First-principles data

compound & space group & system & theory & remark & result \\
\hline
Rh2ZnAuBi8 & I4/mmm & - & PBEsol+DMFT & - & largest long-lived d-shell local moment in the paramagnetic state 0.058 μB; maximum instantaneous local moment of a d shell 1.131 μB; quasiparticle mass enhancement 1.034 \\
Y2Mn3FeSi4 & P-4m2 & +4.5% shear strain between [001] and [110] & PBEsol+DMFT & - & largest long-lived d-shell local moment in the paramagnetic state 1.971 μB; maximum instantaneous local moment of a d shell 2.575 μB \\
Fe₅CoNi & Cm, No. 8 & biaxially strained by -1.5% in the (100) plane & PBEsol+DMFT & - & largest long-lived d-shell local moment in the paramagnetic state 2.126 μB; maximum instantaneous local moment of a d shell 2.524 μB \\
ordered MnTe₀.₃₇₅Se₀.₆₂₅ & Cm, No. 8 & keeping the Zn₈Te₃Se₅ lattice & PBEsol+DMFT & - & largest long-lived d-shell local moment in the paramagnetic state 4.296 μB; maximum instantaneous local moment of a d shell 4.357 μB \\
C16H24Br4CuN2 & C2 & on the lattice of C16H24Cl4CuN2 & PBEsol+DMFT & doubtful: the run may have ended in a false, metastable or unconverged electronic or spin state & largest long-lived d-shell local moment in the paramagnetic state 0.080 μB; maximum instantaneous local moment of a d shell 0.332 μB; quasiparticle mass enhancement 1.027 \\
CaCuO₂ & Cmmm, No. 65 & +3% (010) biaxial strain, out-of-plane dimension fixed & PBEsol+DMFT & - & largest long-lived d-shell local moment in the paramagnetic state 0.795 μB; maximum instantaneous local moment of a d shell 0.921 μB \\
CoPd3 & P4/nmm & - & PBEsol+DMFT & - & largest long-lived d-shell local moment in the paramagnetic state 1.518 μB; maximum instantaneous local moment of a d shell 1.899 μB; quasiparticle mass enhancement 2.957 \\
VZrPtS₆ & P3m1, No. 156 & - & PBEsol+DMFT & - & largest long-lived d-shell local moment in the paramagnetic state 1.041 μB; maximum instantaneous local moment of a d shell 1.967 μB; quasiparticle mass enhancement 1.873 \\
V₃B₄ & Immm, No. 71 & -1.5% strain applied along the [001] axis & PBEsol+DMFT & - & largest long-lived d-shell local moment in the paramagnetic state 0.129 μB; maximum instantaneous local moment of a d shell 1.760 μB; quasiparticle mass enhancement 1.178 \\
CoNi₅ & P6̄2m, No. 189 & biaxially strained by +1% in the (0001) plane & PBEsol+DMFT & - & largest long-lived d-shell local moment in the paramagnetic state 1.290 μB; maximum instantaneous local moment of a d shell 1.763 μB; quasiparticle mass enhancement 2.502 \\
PtNi₄ & I4/m, No. 87 & +2.4% (001) biaxial strain, out-of-plane dimension fixed & PBEsol+DMFT & - & largest long-lived d-shell local moment in the paramagnetic state 0.362 μB; maximum instantaneous local moment of a d shell 1.056 μB; quasiparticle mass enhancement 2.197 \\
LaFe₂Pb & P6₃/mmc, No. 194 & - & PBEsol+DMFT & - & largest long-lived d-shell local moment in the paramagnetic state 1.480 μB; maximum instantaneous local moment of a d shell 2.179 μB; quasiparticle mass enhancement 3.288 \\